formula  symmetry  system  method  energy relative to the R3m order with 20% unlike pairs [meV/atom]
Pb4SSe2Te  R3m  R3m order with 30% unlike pairs  SevenNet-l3i5 (machine-learned potential)  0.804
ScIn2Al2N5  R3m  R3m order with 10% unlike pairs  PET-OMat-S (machine-learned potential)  -5.131
Al5N2PAs2  R3m  R3m order with 30% unlike pairs  DFT (PBEsol)  -0.915